| compound | space group | theory | result | experiment |
|---|---|---|---|---|
| Ge3O8Zn2 | No. 12 | DFT-r2SCAN | density 5.83 g/cm³; energy above competing phases 35 meV/atom; cohesive energy 4.62 eV/atom | Ge3O8Zn2 (ordered spinel, P4332): density = 5.72 g/cm³ (X-ray density) |
| Sc2BiTe | P63/mmc | r2SCAN+rVV10 | ratio of the second-greatest to the greatest of the three principal plasma energies 1; share of sunlight that a flat surface absorbs 60 %; transmittance of daylight through a film 10 nm thick 42 %; plasmonic quality −ε1/ε2 at 1064 nm 0.00; reflectance at 1064 nm 40 %; contrast of the reflectance between polarisations at 1064 nm 4 points | - |